When LaCr2AmO6 (Pmc2_1) is calculated with r2SCAN+U, the magnitude of the Cr spin magnetic moment with spin-orbit coupling is 2.35 μ_B, the magnitude of the Am spin magnetic moment with spin-orbit coupling is 5.27 μ_B and the total spin mag. moment incl. SO coupling is 5.83 μB per formula unit.
When La2Rh4GaSn3 (P-4m2) is calculated with r²SCAN, the Fermi-level DOS projected onto La 5d orbitals (per eV per La atom) is 0.90, the Fermi-level DOS projected onto La 4f orbitals (per eV per La atom) is 0.097, the Fermi-level DOS projected onto Rh 4d orbitals (per eV per Rh atom) is 0.54, the Fermi-level DOS projected onto Ga 4s orbitals (per eV per Ga atom) is 0.045, the Fermi-level DOS projected onto Ga 4p orbitals (per eV per Ga atom) is 0.62 and the Fermi-level DOS projected onto Sn 5s orbitals (per eV per Sn atom) is 0.045.
We ran r2SCAN+rVV10 on La2SnAs (Cmcm) and found that its average atomic basin volume of lanthanum from Bader analysis is 24.9 Å3, its average atomic basin volume of tin from Bader analysis is 36.0 Å3 and its average atomic basin volume of arsenic from Bader analysis is 37.5 Å3.
We ran r2SCAN+rVV10 on BaGeSe3 (C2/m) and found that its formation energy from the elements is -1.18 eV per atom.
We ran r²SCAN on YSn2 (Cmmm) and found that its width of the hyperbolic frequency range is 0.00 eV and its mean imaginary part of the interband dielectric function from 800 to 2500 nm is 43.
When CaLaZnSn (F-43m) is calculated with r²SCAN, the Fermi-level DOS projected onto Ca 3d orbitals (per eV per Ca atom) is 0.66, the Fermi-level DOS projected onto La 5d orbitals (per eV per La atom) is 1.27, the Fermi-level DOS projected onto La 4f orbitals (per eV per La atom) is 0.21, the Fermi-level DOS projected onto Zn 3d orbitals (per eV per Zn atom) is 0.006, the Fermi-level DOS projected onto Sn 5s orbitals (per eV per Sn atom) is 0.047 and the Fermi-level DOS projected onto Sn 5p orbitals (per eV per Sn atom) is 0.21.
When CuAu2F8 (P-1) is calculated with r2SCAN+rVV10, the modulus of elasticity in shear is 15.2 GPa, the E-modulus is 40.5 GPa, the Poisson's ratio σ is 0.34, the density is 6.97 g/cm³, the B is 36.7 GPa and the universal anisotropy is 4.9.
We ran HSE06 on Mn3Ga2O8 (C2/m) and found that its calculated minimum direct band gap is 3.04 eV.
When Mg2NiAg (P4/mmm) is calculated with r²SCAN, the shortest Mg–Ag distance is 2.74 Å and the shortest Mg–Ni distance is 2.74 Å.
When MgIn2Te4 (P-42m) is calculated with r2SCAN+rVV10 shifted to the HSE06 gap, the calculated excess of the optical onset over the energy gap is 0.08 eV, the direct absorption onset at α = 10 μm⁻¹ is 2.53 eV, the direct contribution to the absorption coefficient at 589 nm is 4.5 per μm and the ideal solar cell efficiency for a 0.5 μm thick absorber with direct absorption only is 27.1 %.
When Cs2CuVCl6 (P-3m1) is calculated with r2SCAN+U+rVV10, the shortest V–Cl distance is 2.41 Å, the shortest Cu–Cl distance is 2.50 Å and the shortest Cs–Cl distance is 3.59 Å.
When CaCu3Ru4O12 (Im-3) is calculated with r²SCAN, the frequency of the uppermost O NQR line is 1.57 MHz.